DFT results

With DFT-r2SCAN, we obtain for Lu6CdSnO12 in R3 a calculated band gap of 3.63 eV.
Calculations on Na2CoN (sodium cobalt nitride) in P-3m1, #164 with DFT-r2SCAN yield a calculated band gap of 0.80 eV.
Calculations on fcc germanium with DFT-r2SCAN yield a calculated band gap of 0.00 eV.
With r2SCAN+U, we obtain for MnAlZrO5 in P21/c a calculated band gap of 1.77 eV.
Calculations on LaMoN3 (lanthanum molybdenum nitride) in C2/c, #15 with DFT-HSE06 yield a calculated band gap of 3.09 eV.
With DFT-HSE06, we obtain for CdAs2 in I4122 a calculated band gap of 0.93 eV. Measurements on it find a band gap of 1.0 eV (approximate value, crystalline).
Calculations on Rb2PtCr2Se4 in Fmmm with DFT-HSE06 yield a calculated band gap of 1.85 eV.
With DFT-r2SCAN, we obtain for Mg2BeO3 in Cmc21 a calculated band gap of 4.81 eV.
Calculations on intermetallic SrAg5Bi3 in P21/m, #11 with DFT-r2SCAN yield a calculated band gap of 0.00 eV.
Calculations on intermetallic ThFe3Co2 in P6/mmm, #191 with r2SCAN+rVV10 yield a calculated band gap of 0.00 eV.
With DFT-r2SCAN, we obtain for Ge2C in C222 a calculated band gap of 0.00 eV.
Calculations on ZnGeSiO5 in R3m, #160 with DFT-r2SCAN yield a calculated band gap of 3.55 eV.
Calculations on Na4CdOF4 in P42/m, #84 with DFT-HSE06 yield a calculated band gap of 3.42 eV.
With DFT-HSE06, we obtain for AuAsO3 in Pnna, #52 a calculated band gap of 1.70 eV.
Calculations on LiCo4Si8 (lithium cobalt silicide) in Pm-3m, #221 with DFT-r2SCAN yield a calculated band gap of 0.00 eV.
Calculations on Ru2O5 (ruthenium oxide) in Pbcm, #57 with DFT-r2SCAN yield a calculated band gap of 0.00 eV.